| formula | case | method | largest principal self-force constant with all other atoms frozen [eV/Å²] | on-site IFC (intermediate axis, other atoms fixed) [eV/Å²] | smallest eigenvalue of the on-site force-constant matrix with all other atoms held fixed [eV/Å²] |
|---|---|---|---|---|---|
| zircon-type hafnium(IV) silicate | Al-N pair (Al$_\text{Si}$–N$_\text{O}$), charge +3, C1 symmetry, atom: the defect's N, with 1 O as neighbours | r2SCAN | 90.9 | 3.77 | 2.27 |